DFT results

With DD-PBE0 on HSE06 geometries, we obtain for the vacancy–vacancy complex (VO–VO) in m-ZrO2 (charge -1, spin 1/2, on the O site with 4 Zr at a mean 2.21 Å and the O site with 4 Zr at a mean 2.21 Å, about Ci symmetry, nucleus: O with 3 Zr at 2.06 to 2.12 Å, 2.06 Å from the atom with the most spin, mean of 2 alike) an isotropic hyperfine parameter a for ¹⁷O of 1.89 MHz, a ¹⁷O anisotropic hfi parameter (A∥ − a)/2 of -1.41 MHz and a net spin within the atom's Voronoi cell of 0.014 electrons.
Calculations on Al on Si's site next to As on Si's site in α-quartz SiO2 [P3221] (charge +1, spin 1/2, about C1 symmetry, nucleus: O with 1 Si at 1.68 Å and 1 Al at 1.81 Å, with the most spin) with HSE06 (remark: HSE06, which gave the structure, may spread the hole too far) yield an isotropic hyperfine parameter a for ¹⁷O of -43.0 MHz, a ¹⁷O anisotropic hfi parameter (A∥ − a)/2 of -108 MHz, a ¹⁷O quadrupolar coupling constant C_Q of -11.3 MHz, a η_Q of 0.68, a net spin within the atom's Voronoi cell of 0.700 electrons and a l = 0 projected spin population in the atom's PAW sphere of 0.010 electrons.
Calculations on interstitial H next to interstitial N in monoclinic HfO2 [P21/c] (charge -1, spin 1/2, about C1 symmetry, nucleus: O with 4 Hf at 2.10 to 2.28 Å and 1 H at 2.20 Å, 2.58 Å from the atom with the most spin) with PBEsol on HSE06 geometries (remark: this charge is never the stable one) yield an isotropic hyperfine parameter a for ¹⁷O of -9.12 MHz, a ¹⁷O anisotropic hfi parameter (A∥ − a)/2 of -3.08 MHz, a ¹⁷O quadrupolar coupling constant C_Q of -1.00 MHz and a net spin within the atom's Voronoi cell of 0.019 electrons.
With r2SCAN on HSE06 geometries, we obtain for a substitutional iron impurity at the hafnium site (FeHf) in ordered Hf0.5Zr0.5O2 [No. 7] (polar orthorhombic phase, Hf and Zr in alternate (001) planes, charge -1, spin 5/2, about C1 symmetry, nucleus: O with 1 Fe at 2.01 Å and 2 Zr at 2.02 to 2.15 Å, 2.01 Å from the atom with the most spin) (remark: in a test radical the isotropic part was over 25% off the all-electron value) an isotropic hyperfine parameter a for ¹⁷O of -13.9 MHz and a ¹⁷O anisotropic hfi parameter (A∥ − a)/2 of -3.32 MHz.
With HSE06, we obtain for a substitutional zinc impurity at the gallium site (ZnGa) in monoclinic Ga2O3 (charge +1, spin 1, on the Ga site with 4 O at a mean 1.84 Å, about Cs symmetry, nucleus: O with 2 Ga at 1.91 to 2.04 Å and 1 Zn at 2.01 Å, with the most spin, mean of 2 alike) an isotropic hyperfine parameter a for ¹⁷O of -35.2 MHz, a ¹⁷O anisotropic hfi parameter (A∥ − a)/2 of -55.5 MHz, a ¹⁷O quadrupolar coupling constant C_Q of -9.56 MHz, a η_Q of 0.31, a net spin within the atom's Voronoi cell of 0.710 electrons and a l = 0 projected spin population in the atom's PAW sphere of 0.014 electrons.
Calculations on a vacancy of Ge in rutile GeO2 [P42/mnm] (charge 0, spin 1, about Cs symmetry, nucleus: O with 3 Ge at 1.85 to 1.94 Å, 3.7 Å from the atom with the most spin, mean of 2 alike) with r2SCAN on HSE06 geometries (remark: a lower, rearranged state exists; the state is in doubt; the ground state is unsure; in a test radical the isotropic part was over 25% off the all-electron value) yield an isotropic hyperfine parameter a for ¹⁷O of -2.57 MHz and a ¹⁷O anisotropic hfi parameter (A∥ − a)/2 of -1.51 MHz.
With HSE06, we obtain for the oxygen–oxygen complex (O_i–O_i) in 4H-SiC [No. 186] (4H polytype, charge -1, spin 1/2, about C1 symmetry, nucleus: O with 3 Si at 1.75 to 1.91 Å, part of the defect, 2.1 Å from the atom with the most spin) (remark: this charge is never the stable one) an isotropic hyperfine parameter a for ¹⁷O of -53.4 MHz, a ¹⁷O anisotropic hfi parameter (A∥ − a)/2 of -52.1 MHz, a ¹⁷O quadrupolar coupling constant C_Q of -5.65 MHz, a η_Q of 0.47, a net spin within the atom's Voronoi cell of 0.284 electrons and a l = 0 projected spin population in the atom's PAW sphere of 0.008 electrons.
With DD-PBE0 on HSE06 geometries, we obtain for the vacancy–magnesium complex (VZn–MgZn) in zincite (ZnO) (charge +1, spin 3/2, about Cs symmetry, nucleus: O with 3 Zn at 2.00 to 2.01 Å, with the most spin, mean of 2 alike) an isotropic hyperfine parameter a for ¹⁷O of -16.9 MHz, a ¹⁷O anisotropic hfi parameter (A∥ − a)/2 of -40.6 MHz, a ¹⁷O quadrupolar coupling constant C_Q of -12.8 MHz and a net spin within the atom's Voronoi cell of 0.827 electrons.
Calculations on an interstitial nitrogen atom (N_i) in c-In2O3 (charge +1, spin 1, about C1 symmetry, nucleus: O with 4 In at 2.17 to 2.23 Å, 2.72 Å from the atom with the most spin) with r2SCAN on HSE06 geometries (remark: in a test radical the isotropic part was over 25% off the all-electron value) yield an isotropic hyperfine parameter a for ¹⁷O of -4.76 MHz and a ¹⁷O anisotropic hfi parameter (A∥ − a)/2 of -2.63 MHz.
Calculations on the hydrogen–oxygen complex (H_i–O_N) in 2H-AlN (charge +1, spin 1/2, about Cs symmetry, nucleus: O with 4 Al at 1.93 to 1.98 Å, part of the defect, 2.32 Å from the atom with the most spin) with DD-PBE0 on HSE06 geometries (remark: this charge is never the stable one) yield an isotropic hyperfine parameter a for ¹⁷O of -16.0 MHz, a ¹⁷O anisotropic hfi parameter (A∥ − a)/2 of -4.52 MHz, a ¹⁷O quadrupolar coupling constant C_Q of 0.30 MHz and a net spin within the atom's Voronoi cell of 0.025 electrons.
Calculations on N on O's site next to a vacancy of Al in α-Al2O3 [R-3c] (charge -1, spin 1/2, about C1 symmetry, nucleus: O with 3 Al at 1.76 to 1.83 Å, 2.76 Å from the atom with the most spin) with HSE06 yield an isotropic hyperfine parameter a for ¹⁷O of -2.83 MHz, a ¹⁷O anisotropic hfi parameter (A∥ − a)/2 of -2.06 MHz, a ¹⁷O quadrupolar coupling constant C_Q of 3.09 MHz, a η_Q of 0.64, a net spin within the atom's Voronoi cell of 0.011 electrons and a PAW-sphere p spin population of the atom of 0.009 electrons.
Calculations on a missing oxygen atom (VO) in hafnon (HfSiO4) (charge +1, spin 1/2, about Cs symmetry, nucleus: O with 1 Si at 1.63 Å and 2 Hf at 2.14 to 2.22 Å, 3.47 Å from the atom with the most spin, mean of 2 alike) with DD-PBE0 on HSE06 geometries (remark: this charge is never the stable one) yield an isotropic hyperfine parameter a for ¹⁷O of -6.13 MHz, a ¹⁷O anisotropic hfi parameter (A∥ − a)/2 of -2.57 MHz, a ¹⁷O quadrupolar coupling constant C_Q of -2.49 MHz and a net spin within the atom's Voronoi cell of 0.026 electrons.
Calculations on interstitial oxygen (O_i) in InGaZnO4 [No. 10] (Ga and Zn ordered in rows, charge -1, spin 1/2, about Cs symmetry, nucleus: O with 1 Ga at 1.92 Å, 2 Zn at 1.95 to 1.96 Å and 1 O at 2.08 Å, part of the defect and with the most spin) with HSE06 (remark: this charge is never the stable one; the state is in doubt) yield an isotropic hyperfine parameter a for ¹⁷O of -61.6 MHz, a ¹⁷O anisotropic hfi parameter (A∥ − a)/2 of -81.5 MHz, a ¹⁷O quadrupolar coupling constant C_Q of -6.93 MHz, a η_Q of 0.35, a net spin within the atom's Voronoi cell of 0.500 electrons and a l = 0 projected spin population in the atom's PAW sphere of 0.011 electrons.
Calculations on the vacancy–vacancy complex (VSi–VO) in Si2N2O [No. 36] (charge 0, spin 1, about C1 symmetry, nucleus: O with 2 Si at 1.61 to 1.64 Å, 5.21 Å from the atom with the most spin) with PBEsol on HSE06 geometries (remark: the ground state is unsure) yield an isotropic hyperfine parameter a for ¹⁷O of -1.67 MHz, a ¹⁷O anisotropic hfi parameter (A∥ − a)/2 of -1.12 MHz, a ¹⁷O quadrupolar coupling constant C_Q of -5.02 MHz and a net spin within the atom's Voronoi cell of 0.012 electrons.
Calculations on a substitutional phosphorus impurity at the oxygen site (PO) in periclase (MgO) (charge +2, spin 1/2, about C2 symmetry, nucleus: O with 6 Mg at 1.94 to 2.14 Å, 3.15 Å from the atom with the most spin, mean of 2 alike) with DD-PBE0 on HSE06 geometries (remark: this charge is never the stable one) yield an isotropic hyperfine parameter a for ¹⁷O of 1.69 MHz, a ¹⁷O anisotropic hfi parameter (A∥ − a)/2 of 0.08 MHz, a ¹⁷O quadrupolar coupling constant C_Q of 1.14 MHz and a net spin within the atom's Voronoi cell of -0.002 electrons.
Calculations on interstitial oxygen (O_i) in hexagonal La2O3 (charge -1, spin 1/2, about C2h symmetry, nucleus: O with 4 La at 2.35 to 2.41 Å and 1 O at 2.47 Å, 2.47 Å from the atom with the most spin, mean of 2 alike) with PBEsol on HSE06 geometries (remark: this charge is never the stable one) yield an isotropic hyperfine parameter a for ¹⁷O of -15.2 MHz, a ¹⁷O anisotropic hfi parameter (A∥ − a)/2 of -22.6 MHz, a ¹⁷O quadrupolar coupling constant C_Q of -1.18 MHz and a net spin within the atom's Voronoi cell of 0.142 electrons.
With DD-PBE0 on HSE06 geometries, we obtain for the hydrogen–vacancy complex (H_i–V_Sn) in rutile SnO2 (charge -2, spin 1/2, about C1 symmetry, nucleus: O with 2 Sn at 2.07 to 2.10 Å, with the most spin) an isotropic hyperfine parameter a for ¹⁷O of -49.8 MHz, a ¹⁷O anisotropic hfi parameter (A∥ − a)/2 of -134 MHz, a ¹⁷O quadrupolar coupling constant C_Q of -14.3 MHz and a net spin within the atom's Voronoi cell of 0.914 electrons.
With r2SCAN on HSE06 geometries, we obtain for the oxygen–platinum complex (O_i–Pt_Si) in Si-I (charge -1, spin 1/2, about Cs symmetry, nucleus: O with 2 Si at 1.61 to 1.63 Å, part of the defect, 3.02 Å from the atom with the most spin) (remark: sensitive to the k-mesh; in a test radical the isotropic part was over 25% off the all-electron value) an isotropic hyperfine parameter a for ¹⁷O of 1.18 MHz and a ¹⁷O anisotropic hfi parameter (A∥ − a)/2 of -0.07 MHz.
With DD-PBE0 on HSE06 geometries, we obtain for a substitutional copper impurity at the titanium site (CuTi) in rutile TiO2 [No. 136] (charge +2, spin 5/2, about C1 symmetry, nucleus: O with 3 Ti at 1.91 to 2.00 Å, 3.51 Å from the atom with the most spin, mean of 2 alike) (remark: a lower, rearranged state exists) an isotropic hyperfine parameter a for ¹⁷O of -1.24 MHz, a ¹⁷O anisotropic hfi parameter (A∥ − a)/2 of -1.18 MHz, a ¹⁷O quadrupolar coupling constant C_Q of 1.61 MHz and a net spin within the atom's Voronoi cell of 0.036 electrons.